Simulation summary

tetragonal Ti4IrBi2 (I4/mcm, tetragonal)
functional: DFT (r2SCAN)
shortest Ir–Ir distance: 2.56 Å
dNN(Ti–Ir): 2.64 Å
dNN(Ti–Bi): 2.91 Å

MgPt7Sb2P2 (I4/mmm)
functional: DFT (r2SCAN)
dNN(Pt–P): 2.32 Å
dNN(Pt–Sb): 2.71 Å
dNN(Mg–Pt): 2.75 Å

tetragonal Hf2MnSi2 (P4/mbm, tetragonal)
functional: DFT (r2SCAN)
shortest Si–Si distance: 2.38 Å
dNN(Mn–Si): 2.55 Å
dNN(Hf–Si): 2.65 Å

triclinic C24H40O6 (P-1, triclinic)
functional: r²SCAN+rVV10
dNN(H–O): 0.97 Å
dNN(C–H): 1.09 Å
dNN(C–O): 1.22 Å
shortest C–C distance: 1.33 Å

Zr2RhGa8 (P4/mmm)
functional: DFT (r2SCAN)
dNN(Rh–Ga): 2.49 Å
shortest Ga–Ga distance: 2.74 Å
dNN(Zr–Ga): 2.88 Å

Ba4IrAg (C2/c)
functional: DFT (r2SCAN)
dNN(Ba–Ir): 2.90 Å
dNN(Ba–Ag): 3.39 Å

triclinic C6H12CaO14P2 (P-1, triclinic)
functional: r²SCAN+rVV10
dNN(H–O): 0.97 Å
dNN(H–C): 1.08 Å
dNN(C–O): 1.24 Å
shortest C–C distance: 1.33 Å
dNN(P–O): 1.48 Å
dNN(Ca–O): 2.25 Å

rhombohedral YAl3Ge3 (R-3, rhombohedral)
functional: DFT (r2SCAN)
dNN(Al–Ge): 2.51 Å
dNN(Y–Ge): 2.95 Å

orthorhombic V12AlSn2Sb (Pmmm, orthorhombic)
functional: DFT (r2SCAN)
shortest V–V distance: 2.28 Å
dNN(V–Al): 2.66 Å
dNN(V–Sb): 2.75 Å
dNN(V–Sn): 2.75 Å

PbSe2O5 (P21/c)
functional: DFT (r2SCAN)
dNN(Se–O): 1.66 Å
dNN(Pb–O): 2.46 Å

triclinic SeF (P1, triclinic)
functional: r²SCAN+rVV10
dNN(Se–F): 1.71 Å
shortest Se–Se distance: 2.32 Å

hexagonal Ce3Au2Sb3 (P6_3/mmc, hexagonal)
functional: r²SCAN+rVV10
dNN(Au–Sb): 2.80 Å
dNN(Ce–Au): 3.05 Å
dNN(Ce–Sb): 3.24 Å

tetragonal TaGeSb (P4/nmm, tetragonal)
functional: DFT (r2SCAN)
shortest Ge–Ge distance: 2.65 Å
dNN(Ta–Ge): 2.74 Å
dNN(Ta–Sb): 2.88 Å

L21 AgAuZn2
functional: DFT (r2SCAN)
dNN(Ag–Zn): 2.72 Å
dNN(Au–Zn): 2.72 Å

orthorhombic Y3BiSb2 (Immm, orthorhombic)
functional: r²SCAN+rVV10
dNN(Y–Sb): 3.09 Å
dNN(Y–Bi): 3.11 Å

monoclinic TlCuFeF6 (C2, monoclinic)
functional: r²SCAN+U
dNN(Fe–F): 1.89 Å
dNN(Cu–F): 1.92 Å
dNN(Tl–F): 2.72 Å

monoclinic K2NpPuN4 (P2/m, monoclinic)
functional: DFT (r2SCAN)
dNN(Np–N): 2.13 Å
dNN(Pu–N): 2.33 Å
dNN(K–N): 2.89 Å

tetragonal HfNbSn (I4mm, tetragonal)
functional: DFT (r2SCAN)
dNN(Nb–Sn): 2.97 Å
dNN(Hf–Nb): 2.99 Å

monoclinic Ti6VNi5 (P2/m, monoclinic)
functional: DFT (r2SCAN)
dNN(Ti–Ni): 2.49 Å
dNN(Ti–V): 2.66 Å

rhombohedral TlBa3RhO6 (R-3c, rhombohedral)
functional: DFT (r2SCAN)
dNN(Rh–O): 2.07 Å
dNN(Tl–O): 2.34 Å
dNN(Ba–O): 2.71 Å

Cm2O2(SO4) (C2/c)
functional: DFT (r2SCAN)
dNN(S–O): 1.47 Å
Cm–O nearest-neighbor distance: 2.32 Å

monoclinic Na3U2TaN6 (C2/m, monoclinic)
functional: DFT (r2SCAN)
dNN(Ta–N): 2.14 Å
dNN(U–N): 2.26 Å
dNN(Na–N): 2.56 Å

monoclinic AgBi3O6 (P2/m, monoclinic)
functional: DFT (r2SCAN)
dNN(Ag–O): 2.00 Å
dNN(Bi–O): 2.23 Å

tetragonal ScCoIr2B (P4/mmm, tetragonal)
functional: DFT (r2SCAN)
dNN(Co–B): 1.99 Å
dNN(Ir–B): 2.05 Å
dNN(Sc–Ir): 2.85 Å